Simulation summary

When rhombohedral O3TiV (R-3) (at 300 K) is calculated with r2SCAN+U, the cubic forces at classical thermal displacements percent of harmonic is 16, the four phonon percent of heat carrying phonons scattering is 3 and the tunnelling percent of conductivity is 2.

We ran PBEsol + SOC on hexagonal Ir2PdSc3Sn3 (P-62m) and found that its phonon-limited resistivity at 300 K is 52.0 μΩ cm.

When monoclinic thallous dihydrogen phosphate (P21/c) is calculated with r²SCAN (remark: has imaginary modes), the most imaginary phonon frequency is -734 cm-1, the highest phonon frequency is 2645 cm-1 and the highest longitudinal phonon frequency at gamma is 2642 cm-1.

When electrons in MgCd7Te8 (F-43m) is calculated with PBEsol on HSE06 bands + SOC, the highest phonon energy is 31 meV.

We ran r2SCAN+rVV10 on monoclinic HfSeTe (C2/m) and found that its mean phonon frequency is 124 cm-1, its Debye temperature of the mean phonon frequency is 237 K, its widest phonon gap is 0 cm-1, its zero point energy is 23.0 meV/atom and its isochoric specific heat at 298 K is 0.188 J/(g K).

When monoclinic Cd2H2O6S (C2/c) is calculated with r²SCAN, the mean on site force constant (Cd) is 146 N/m, the mean on site force constant (H) is 275 N/m, the mean on site force constant (S) is 1188 N/m and the mean on site force constant (O) is 357 N/m.

When trigonal O9Ti2V4 (P-3c1) (at 300 K) is calculated with r2SCAN+U, the median free path (heat carriers) is 70 nm, the median speed (heat carriers) is 4.1 km/s and the median lifetime (heat carriers) is 16 ps.

When tetragonal Cl5PbTl3 (P41) is calculated with r2SCAN+rVV10 and r2SCAN, the strongest infrared line is 96 cm-1, the strongest infrared line's intensity is 321 km/mol, the total infrared intensity is 1845 km/mol and the highest polar longitudinal frequency is 204 cm-1.